First-principles data

Q: What does HSE06 give for the complex formed by a Ca substitutional on Hf and a Ta substitutional on Hf (Ca_Hf–Ta_Hf) in baddeleyite-type HfO₂ (charge 0, spin 1/2, about C1 symmetry, nucleus: Hf with 7 O at 2.04 to 2.26 Å, 3.98 Å from the atom with the most spin) (remark: this charge is never the stable one)?
A: The integrated spin magnetization in the atom's Voronoi volume is 0.006 electrons, the p-orbital spin population in the atom's PAW sphere is 0.002 electrons and the Nd↑ − Nd↓ in the atom's PAW sphere is 0.003 electrons.